When a free-standing (001) slab of polar orthorhombic (Pca21) HfO2 with 4 cation layers (polar along c, 2 O removed from each face per 26 Å² cell and 2 F added per O removed, polarity labels refer to the as-cut slab) is calculated with LDA on r2SCAN+rVV10 geometries (remark: not checked against measurements; the film left that phase as it relaxed, and what it became depends on the search; rough, as the bare film leaves this phase), the substitution energy per O replaced with 2 F, relative to the clean slab, with HF as reactant and H2O as by-product (negative if exothermic) is -2.919 eV. When a free-standing (011) slab of polar orthorhombic (Pca21) Hf0.5Zr0.5O2 with 12 cation layers (polar axis: c, ordering: alternate Hf/Zr planes, supercell: 1×2, O²⁻ transferred from negative to positive face: 1 per 75 Å²) is calculated with LDA on r2SCAN+rVV10 geometries (remark: not checked against measurements; rough, as the bare film leaves this phase), the ΔE per added surface charge pair vs. the bare slab (ΔE < 0 is favorable) is 1.054 eV.